Calculated properties

LiYPdPb (space group No. 216) | SevenNet-0 (machine-learned potential) | isotropic aggregate VP 3.382 km/s | transverse sound velocity vt of the polycrystalline aggregate 1.392 km/s | elastic Debye temperature θD 172.5 K
HgBe3S2Se2 (space group Pmm2) | PBE0 | calculated bandgap energy 3.11 eV
MgCdSe2 (space group R3m) | r2SCAN | E_form -1.11 eV atom⁻¹
CrTiSi3C5 (space group No. 156), under biaxial strain of +1% in the (0001) plane, other dimensions fixed | PBEsol+DMFT | largest local d moment surviving at long times in the paramagnet 1.858 μ_B | largest unscreened (instantaneous) d-shell local moment 2.454 μ_B
B2Al4Sb5As (space group P3m1) | optB86b-vdW | E_form 0.12 eV atom⁻¹
Hf2TiTe6 (space group R-3) | HSE06 | calculated bandgap energy 0.00 eV
ScGa2AlO6 (space group No. 12) | MACE-MPA-0+D3(BJ) (machine-learned potential) (remark: doubtful: the cell is unstable against strain in DFT) | G_VRH 79.58 GPa | VRH Young's modulus 208.4 GPa | Poisson's ratio from the Hill-averaged bulk and shear moduli 0.310 | isotropic aggregate VP 7.603 km/s | transverse sound velocity vt of the polycrystalline aggregate 3.993 km/s | elastic Debye temperature θD 612.5 K
BiTeS2 (space group No. 5) | PET-OMat-S+D3(BJ) (machine-learned potential) (remark: without LO-TO splitting) | highest Γ-point phonon frequency 300 cm⁻¹
TlCdRhBr6 (space group No. 149) | PBEsol | conduction-band effective mass 0.77 m_0
GeF2 (space group No. 19) | rVV10 (remark: without LO-TO splitting) | highest Γ-point phonon frequency 473 cm⁻¹
CsKCd2P2 (space group P-3m1) | PET-OMat-S (machine-learned potential) | average volume per atom 31.3 Å³/atom
Ni2GeO4 (space group No. 227), under 8 GPa | r2SCAN (remark: without LO-TO splitting) | highest Γ-point phonon frequency 777 cm⁻¹
α-Bi2SeO5 (space group Aem2) | rVV10 (remark: without LO-TO splitting) | highest Γ-point phonon frequency 744 cm⁻¹
PbMg2ZnSe4 (space group No. 6) | HSE06 (remark: without LO-TO splitting) | highest Γ-point phonon frequency 288 cm⁻¹
InGaAl2P2Sb2 (space group No. 3) | HSE06 | average volume per atom 25.8 Å³/atom
LuScIn2N4 (space group No. 139), under 8 GPa | PBEsol (remark: without LO-TO splitting) | highest Γ-point phonon frequency 516 cm⁻¹